Compound & Symmetry & Method & Result \\
\hline
Th$_3$CoCd$_3$ & Fd$\bar{3}$m, no. 227 & r2SCAN meta-GGA & density 10.19 g/cm³; energy above competing phases -35 meV/atom; cohesive energy 3.91 eV/atom; states at Fermi level 0.67 per eV per atom \\
Zr$_6$C$_3$O$_2$ & C2/m, no. 12 & DFT (PBEsol) & density 6.92 g/cm³; energy above competing phases -45 meV/atom; states at Fermi level 0.26 per eV per atom \\
BiCrSb14Te24 & Cm & r²SCAN+rVV10 & density 6.40 g/cm³; energy above competing phases 4 meV/atom; cohesive energy 2.79 eV/atom \\
MgHf$_2$N$_3$ & Immm, no. 71 & r2SCAN meta-GGA & density 10.44 g/cm³; cohesive energy 6.56 eV/atom; states at Fermi level 0.177 per eV per atom \\